Compound & Symmetry & Case & Method & Result & experiment \\
\hline
zirconium titanium silicide ZrTi$_3$Si$_4$ & Pm, no. 6 & - & PET-OMAD-S (machine-learned potential) & wavenumber of the lowest-lying optical phonon at the Brillouin zone centre (negative if imaginary) 161.1 1/cm & - \\
zinc-blende aluminium arsenide & - & -2.4% strain applied along the [001] axis & GGA-PBE & wavenumber of the lowest-lying optical phonon at the Brillouin zone centre (negative if imaginary) 346.8 1/cm; mean clamped-ion dielectric constant 9.510; directionally averaged long-wavelength refractive index 3.084 & unstrained AlAs (zincblende, F-43m): electronic permittivity 8.48, refractive index 3.3 (at 500 nm) \\
HfZrS$_3$Se & P3m1, no. 156 & -1% strain applied along the [0001] axis & PBE+D3(BJ) & wavenumber of the lowest-lying optical phonon at the Brillouin zone centre (negative if imaginary) 29.77 1/cm & - \\
rhombohedral germanium(II) telluride & - & (0001) biaxial strain, ε = -1.5% & revPBE & wavenumber of the lowest-lying optical phonon at the Brillouin zone centre (negative if imaginary) 124.8 1/cm & - \\